First-principles data

delafossite CuAlO2 [R-3m]
functional: ensemble Monte Carlo (on r2SCAN's valleys corrected by HSE06)
average electron velocity over the first 50 nm at 300 kV/cm: 1.60 10⁷ cm/s
v_drift (electrons, F = 300 kV/cm): 1.62 10⁷ cm/s

CaZn₂N₂ [P3̄m1, no. 164]
functional: ensemble Monte Carlo (on r2SCAN's valleys corrected by HSE06)
average electron velocity over the first 50 nm at 300 kV/cm: 3.43 10⁷ cm/s
v_drift (electrons, F = 300 kV/cm): 1.76 10⁷ cm/s